Calculated properties

crystal & symmetry & theory & energy of formation [eV/atom] & observed \\
\hline
ordered ZnSe$_{0.8}$S$_{0.2}$ & I$\bar{4}$, No. 82 & optB86b-vdW & -0.71 & - \\
Sc2GaS & Cmcm & r²SCAN+rVV10 & -1.45 & - \\
Ba4Ag3Mn2O4Se4 & Ibam & r²SCAN & -1.80 & - \\
rock-salt LaN & - & r²SCAN & -1.52 & formation enthalpy -301.7 kJ/mol (298 K) \\
As3Se2 & R-3m & optB86b-vdW & -0.03 & - \\
KNaSe & Pnma, No. 62 & vdW-DF-cx & -1.14 & - \\
Sc2InSn3 & I41/amd & r²SCAN & -0.49 & - \\
Zr3GeO8 & P-43m & r²SCAN & -3.27 & - \\
La$_4$As$_3$S & Cmmm, No. 65 & r²SCAN & -2.02 & - \\
NiPt3Si4 & P21/m & r²SCAN & -0.63 & - \\
wurtzite-stannite Cu2CdGeS4 & Pmn21 & r²SCAN+rVV10 & -0.52 & - \\
Zr$_2$S$_3$ & Fddd, No. 70 & r²SCAN & -1.86 & - \\
Sc2AlSi & Amm2 & r²SCAN & -0.66 & - \\
alpha-Bi2O2(SeO3) & Aem2 & r²SCAN+rVV10 & -1.26 & formation enthalpy -959.49 kJ/mol (298.15 K, determinations scatter widely, none recommended, calorimetry) \\
Mg$_2$Cd$_5$In$_5$ & C2/m, No. 12 & r²SCAN & -0.02 & - \\
SrNi$_4$Cu$_8$ & I4/mmm, No. 139 & r²SCAN & 0.01 & - \\